DFT results

With rev-vdW-DF2, we obtain for aluminum substituting for germanium in As₂Ge₂Te₅ (space group P3̄m1, No. 164) (1 out of 8) an a-axis length of 4.141 Å, a cell length c of 16.62 Å, an avg. dopant–NN distance (6 neighbors) of 2.888 Å and a relative change in volume per atom of -0.699 %.
With DFT-PBE, we obtain for Pt3ZnO6 (space group Cmmm) an a-axis length of 7.183 Å, a lattice constant b of 10.03 Å, a cell length c of 3.212 Å, a ρ of 10.72 g/cm^3, a mean nearest-neighbour distance of 2.030 Å and an average nearest-neighbor distance around O (CN = 3) of 2.049 Å.
Calculations on a sheet of InGaTe2 with DFT-PBEsol yield an a-axis length of 4.166 Å and a thickness t measured between outermost atomic centres of 5.276 Å.
Calculations on germanium substituting for silicon in trigonal kalsilite (AlKO₄Si) (1 out of 6) with DFT-r2SCAN yield an a-axis length of 5.167 Å, a cell length c of 8.817 Å, an avg. dopant–NN distance (4 neighbors) of 1.739 Å and a relative change in volume per atom of 1.107 %.
With DFT-PBE, we obtain for ordered Mg₀.₂₅Cd₀.₃₇₅Hg₀.₃₇₅Se (space group P222, No. 16) an a-axis length of 6.156 Å, a lattice constant b of 6.188 Å and a cell length c of 12.35 Å.
With DFT-r2SCAN, we obtain for C₂NTaZr₂ (space group I4/mmm, No. 139) an a-axis length of 3.259 Å and a cell length c of 13.73 Å.
Calculations on silicon substituting for indium in caesium silver indium chloride double perovskite (1 out of 4) with DFT-PBE yield an a-axis length of 10.64 Å, an avg. dopant–NN distance (6 neighbors) of 2.250 Å and a relative change in volume per atom of -0.494 %.
With DFT-PBEsol, we obtain for TaNb (space group R-3m) an a-axis length of 4.633 Å, a cell length c of 5.660 Å, a ρ of 12.97 g/cm^3, a mean nearest-neighbour distance of 2.830 Å and an average nearest-neighbor distance around Ta (CN = 8) of 2.835 Å.
Calculations on tungsten substituting for tantalum in ordered LiTa₀.₅Nb₀.₅O₃ (space group Amm2, No. 38) (1 out of 4) with DFT-PBE yield an a-axis length of 5.652 Å, a lattice constant b of 6.611 Å, a cell length c of 7.677 Å, an avg. dopant–NN distance (5 neighbors) of 1.939 Å and a relative change in volume per atom of -0.152 %.
With DFT-PBEsol, we obtain for GeNiSi (space group F4̄3m, No. 216) an a-axis length of 5.537 Å, a ρ of 6.237 g/cm^3, a mean nearest-neighbour distance of 2.398 Å and a minimum atomic pair distance r_min of 2.398 Å.
With DFT-r2SCAN, we obtain for Mo₃Re (space group P4/mmm, No. 123) an a-axis length of 4.440 Å and a cell length c of 3.136 Å.
Calculations on sulfur substituting for carbon in AlC₂Ti (space group R3̄m, No. 166) (1 out of 14) with DFT-PBE yield an a-axis length of 3.107 Å, a cell length c of 14.91 Å, an avg. dopant–NN distance (6 neighbors) of 2.382 Å and a relative change in volume per atom of 3.627 %.
Calculations on titanium substituting for scandium in B₄ScTa (space group Pmmm, No. 47) (1 out of 4) with DFT-PBE yield an a-axis length of 3.091 Å, a lattice constant b of 3.365 Å, a cell length c of 5.365 Å, an avg. dopant–NN distance (12 neighbors) of 2.441 Å and a relative change in volume per atom of -1.502 %.
With DFT-PBE, we obtain for a two-dimensional (2D) nanosheet of Bi₃SbTe₆ an a-axis length of 4.396 Å, a lattice constant b of 7.621 Å and a thickness t measured between outermost atomic centres of 7.559 Å.
With DFT-PBE, we obtain for ordered Sc₀.₆In₀.₂Al₀.₂N (space group Imm2, No. 44) an a-axis length of 3.154 Å, a lattice constant b of 4.525 Å and a cell length c of 15.82 Å.
With PBE+D3(BJ), we obtain for ordered Ta₀.₅Nb₀.₅OS (space group Cm, No. 8) an a-axis length of 11.35 Å, a lattice constant b of 3.166 Å, a cell length c of 5.298 Å, a ρ of 6.457 g/cm^3, a mean nearest-neighbour distance of 2.185 Å and an angle between the a and c axes of the conventional cell of 90.03 °.